Simulation summary

BiMgVO5 in P21/c, Si on V's site by r2SCAN with HSE06 band edges (remark: further charges may be stable) => number of unpaired electrons per defect of charge 0 1, number of unpaired electrons per defect of charge -1 0.00
Rb2In2(Te4O10)(TeO3)2 in P-1, In on Rb's site by r2SCAN with HSE06 band edges (remark: further charges may be stable) => number of unpaired electrons per defect of charge +2 0.00, number of unpaired electrons per defect of charge +1 1, number of unpaired electrons per defect of charge 0 0.00
monoclinic zinc diarsenide, carbon dopant on an arsenic site (C_As), 4e site (0.07, 0.74, 0.89) by r2SCAN with HSE06 band edges => number of unpaired electrons per defect of charge 0 1, number of unpaired electrons per defect of charge -1 0.00
orthorhombic BiYO3 in Pnma, lead dopant on a bismuth site (Pb_Bi) by r2SCAN with HSE06 band edges => number of unpaired electrons per defect of charge +1 0.00, number of unpaired electrons per defect of charge 0 1, number of unpaired electrons per defect of charge -1 0.00